Computed values

Task: estimate the HSE06 result for mobile electrons in terbium disulfide (TbS$_{2}$) in P2$_{1}$/c, #14.
Answer: maximum power factor per unit relaxation time (PF/τ) at 300 K 2.6 ×10¹⁰ W/(m K² s), maximum power factor per unit relaxation time (PF/τ) at 600 K 7.2 ×10¹⁰ W/(m K² s) and maximum power factor per unit relaxation time (PF/τ) at 900 K 13 ×10¹⁰ W/(m K² s)

Task: estimate the r2SCAN result for HfRh$_{3}$B (hafnium rhodium boride) in Pm$\bar{3}$m, #221.
Answer: 1D u$_{rms}$(Hf) at 298 K 0.069 Å, 1D u$_{rms}$(Rh) at 298 K 0.071 Å and 1D u$_{rms}$(B) at 298 K 0.068 Å